Calculated properties

Task: estimate the PBEsol result for a v_Be^{0} center (site 2 of 2) in C14 Be2W (36-atom cell).
Answer: density of states N(E) averaged over approximately EF ± 0.4 eV 0.279 states/eV per atom

Task: estimate the HSE03 result for an Ag_Rh center in hexagonal Rh6B2Sn3Bi2 (P-62m, #189) (1 in 12).
Answer: density of states N(E) averaged over approximately EF ± 0.4 eV 0.394 states/eV per atom

Q: What does r²SCAN give for a Se_Mn^{0} center (7-fold site) in rhombohedral MnSe (R-3m, #166) (24-atom cell) (remark: not the ground state)?
A: The density of states N(E) averaged over approximately EF ± 0.4 eV is 0.408 states/eV per atom, the electron spin polarization in an energy window around EF is 18.40 %, the total spin moment ms of the cell is 48.54 μB and the max. atomic spin moment ms is 4.310 μB.

Task: estimate the BLYP result for a Ni_Nb^{0} center in hexagonal NbNi2Al (P63/mmc, #194) (32-atom cell).
Answer: density of states N(E) averaged over approximately EF ± 0.4 eV 0.656 states/eV per atom